{"compound": "cubic tantalum carbide (TaC)", "space_group": "Fm3̄m, cubic", "system": "Ti diffusing by the vacancy mechanism, replacing tantalum, with a tantalum-site vacancy as its partner", "method": "optB86b-vdW on r2SCAN geometries", "remark": "the same calculation in r2SCAN missed its lab check", "activation energy of diffusion at a fixed vacancy concentration [eV]": 5.54}
{"compound": "gas-phase reaction W(nPr)Cl5 → WCl5 + nPr", "method": "a collision-limit estimate on ωB97M-V//PBE0-D3(BJ)", "remark": "not checked against measurements; spin-orbit coupling is treated only roughly", "upper-limit estimate of log10(k∞ / s⁻¹) at T = 200 °C": 10.5, "upper-limit estimate of log10(k∞ / s⁻¹) at T = 300 °C": 12.2}
{"compound": "a-InGaZnO (In:Ga:Zn = 1:2:1)", "system": "O atom (of a hydroxyl; neighbours In at 2.21 Å (which has 6 O), In at 2.25 Å (5 O); H at 0.977 Å; 0.98 Å from the defect) at interstitial H (charge +1; as a hydroxyl; nearest metals Ga at 2.4 Å, In at 2.6 Å, In at 2.7 Å, In at 2.9 Å and In at 3.0 Å)", "method": "r2SCAN with a full core hole", "remark": "such values missed their lab check; a learned potential made the glass", "shift in the O K-edge absorption threshold with respect to the same atom without the defect [eV]": 1.29, "shift of the intensity-weighted mean energy of the O K-edge absorption vs. the same atom with the defect absent [eV]": 0.98}
{"compound": "decomposition of adsorbed Al(N(CH₃)₂)F₂ to adsorbed AlF₂ and N(CH₃)₂ on aluminum-terminated Al₃Ta(110)", "method": "harmonic transition-state theory on optB88-vdW//rev-vdW-DF2", "remark": "the same calculation in rev-vdW-DF2 missed its lab check on barriers", "log10 of the forward rate coefficient in s⁻¹ at 200 °C": 1.5, "log10 of the forward rate coefficient in s⁻¹ at 300 °C": 3.6, "log10 of the forward rate coefficient in s⁻¹ at 400 °C": 5.0, "log10 of the reverse reaction rate per site in s⁻¹ at unit coverages and 300 °C": 9.7, "log10 of the fraction of gas-phase collisions with the surface that lead to reaction at 300 °C": 0.0}
{"compound": "zinc-blende GaAs", "space_group": "F-43m", "system": "Pt on Ga's site, charge -1, no free-carrier scattering, 1e20 defects/cm³", "method": "r2SCAN + T-matrix and Boltzmann transport", "remark": "this method missed its lab check on dopants that give free carriers; the defect's scattering is probably a little low; rough, as its electronic state depends on the k-points; sensitive to a small gap between the defect's levels", "lattice thermal conductivity suppression (1 − κL/κL,0) at 300 K [%]": 57, "Δ(1/κ) at 300 K [m K/kW]": 31}
{"compound": "hexagonal ruthenium (Ru)", "space_group": "P6₃/mmc, hexagonal", "system": "H_i–H_i defect pair, 96-site supercell, H–H distance 5.16 Å, no shared host neighbors, each H coordinated by 6 Ru", "method": "r2SCAN", "remark": "not checked against measurements", "pair binding energy (positive when binding is favorable) [eV]": -0.005}
{"compound": "zinc-blende Si₀.₅Ge₀.₅", "system": "diffusion of interstitial Ni, an ordered alloy, path: the lowest for long-range travel, charge 0", "method": "r2SCAN", "remark": "not checked against measurements", "barrier height for migration [eV]": 0.40, "migration volume ΔVm = ∂Em/∂P [Å^3]": -3.3, "minimum ∂Em/∂ε_biax over orientations, (001) plane, tensile strain positive [meV/%]": 21, "rate of change of the diffusion barrier with equibiaxial tensile strain in the (001) plane, highest value over orientations [meV/%]": 27, "lower limit over orientations of the slope of hopping barrier versus tensile strain, uniaxial loading along [110] [meV/%]": -4, "upper limit over orientations of the slope of hopping barrier versus tensile strain, uniaxial loading along [110] [meV/%]": 29}
{"compound": "beta-silicon nitride", "system": "C–O complex (C(N)–Oᵢ), charge +2, spin 1/2, on the N site with 3 Si at a mean 1.73 Å, about C1 symmetry, nucleus: Si with 3 N at 1.70 to 1.72 Å and 1 C at 1.85 Å, 1.85 Å from the atom with the most spin", "method": "HSE06", "local spin population from Voronoi analysis [electrons]": 0.001, "local s-channel spin population (PAW-sphere projection) [electrons]": -0.004, "atomic p spin population ρp (PAW sphere) [electrons]": -0.010, "Nd↑ − Nd↓ in the atom's PAW sphere [electrons]": 0.004}